monoclinic HfO2, Y_Hf-Y_Hf complex, q = -1, S = 1/2, approximately C1 symmetry; PBEsol on HSE06 geometries (remark: a lower, rearranged state exists); N↑ − N↓ summed over all Hf atoms -0.03 electrons; N↑ − N↓ summed over all O atoms 1.04 electrons; N↑ − N↓ summed over all Y atoms -0.01 electrons